YZr2N3 [P4/nmm], spin-orbit: if heavy | r2SCAN | logarithmic mean energy of the phonons that couple in r2SCAN, with any correction for spin-orbit coupling 26.9 meV | London penetration depth without defects 42 nm | coherence length without defects in r2SCAN, with any correction for spin-orbit coupling 54 nm | spread of the superconducting gap over the Fermi surface in r2SCAN, with any correction for spin-orbit coupling 80 % | product of λ and the phonons' mean square energy in r2SCAN, with any correction for spin-orbit coupling 1046 meV²
lanthanum gadolinium oxide (LaGdO3) [Pna21] | r2SCAN | shear modulus 55 GPa | Young's modulus 145 GPa
rubidium hexafluoroplatinate(IV) (Rb2PtF6) [P-3m1], (0001)-oriented surface | r2SCAN | ionization potential 6.38 eV
Ca5Tm10H4O10F16 [P-3m1] | r2SCAN | bulk modulus 107 GPa
Cu4TiSe4 [P-43m], temperature: 300 | r2SCAN | lattice thermal conductivity in its best direction at 300 K by the Boltzmann equation in r2SCAN 3.30 W/(m K) | mean lattice thermal conductivity with one isotope of each element at 300 K by the Boltzmann equation in r2SCAN 3.31 W/(m K) | share of the heat-carrying phonons' scattering that is by four-phonon collisions at 300 K by the Boltzmann equation in r2SCAN 14.4 % | free path beyond which half of the heat is carried at 300 K by the Boltzmann equation in r2SCAN 104.3 nm | lattice thermal conductivity along a at 300 K by the Boltzmann equation in r2SCAN 3.30 W/(m K) | lattice thermal conductivity along b at 300 K by the Boltzmann equation in r2SCAN 3.30 W/(m K)
TaV3O10 [P4/n], (001)-oriented surface | r2SCAN+rVV10 | surface energy 0.42 J/m2
SrLa2Mn3Sn3 [P4/nmm] | r2SCAN | magnetic moment 0.00 μB/atom
HgBe3Te4 [I-42m], (103) surface | r2SCAN+rVV10 | surface energy 0.60 J/m2